Task: estimate the r2SCAN+D3(BJ)-ATM result for a neutral Sn interstitial in ZrTi2SnS8 in P2/m (24-atom cell).
Answer: calculated electronic gap between occupied and empty levels 0.000 eV

Q: What does HSE06 give for RuTi$_{2}$(001) in Cmcm (slab thickness = 11.0 Å)?
A: The E$_{vac}$ − E$_{F}$ is 4.64 eV.

Task: estimate the rVV10 result for a neutral missing Sb atom (VSb) in ordered BiSbSe$_{1.5}$Te$_{1.5}$ in C2/m (30-atom supercell, elemental reference states) (remark: doubtful).
Answer: energy of formation 2.30 eV

Task: estimate the GGA-PBEsol result for an Al substitutional on Si (AlSi) in Ag$_{2}$AuSiSe$_{4}$ in I-42m (1 of 4 replaced).
Answer: density of states N(E) averaged over approximately E$_{F}$ ± 0.4 eV 0.489 states/eV per atom